Computed values

Task: estimate the GGA-PBEsol result for ScCuIn (space group F-43m).
Answer: cell volume per atom 20 Å³ per atom

Task: estimate the rev-vdW-DF2 result for TiGeO4 (space group I-4m2).
Answer: cell volume per atom 11 Å³ per atom

Task: estimate the r2SCAN+D3(BJ)-ATM result for Sn3GeO8 (space group P-4m2) (at 10 GPa).
Answer: cell volume per atom 12 Å³ per atom

Task: estimate the GGA-PBEsol result for CoCuAg8 (space group Cmmm) (remark: not the ground state).
Answer: cell volume per atom 16 Å³ per atom